Simulation summary

compound  system  theory  remark  min. d(Mo–Co), adsorbate Mo to surface Co [Å]  min. d(C–Co), adsorbate C to surface Co [Å]  min. d(O–Co), adsorbate O to surface Co [Å]  largest change in Mo-C bond length on adsorption [Å]  largest change in C-O bond length on adsorption [Å]
Mo(CO)6(ads) on clean Co(0001)  coverage 1.19 × 10¹⁴ cm⁻², molecular state  r2SCAN+rVV10  at best metastable, as a reacted form is lower in r2SCAN+rVV10  2.62  1.90  2.10  0.228  0.087